Calculated properties

H1 O1 Zr1 (F-43m)
functional: WC
remark: doubtful
density of states within about 0.4 eV of the Fermi level: 0.696 states/eV per atom

W2B (ditungsten boride) (I4/mcm), neutral W monovacancy, 24-atom cell
functional: DFT (LDA)
density of states within about 0.4 eV of the Fermi level: 0.508 states/eV per atom

Hf1 N1 Sc1 Zr2 (Cmc21)
functional: DFT-PBE
remark: doubtful: the average over energy may be far from the value at the Fermi level itself, and can even change the other way
density of states within about 0.4 eV of the Fermi level: 0.713 states/eV per atom

O4 Pt1 Rh1 (Cmmm), neutral Rh-on-Pt antisite defect, 24-atom cell
functional: DFT-PBE
density of states within about 0.4 eV of the Fermi level: 0.563 states/eV per atom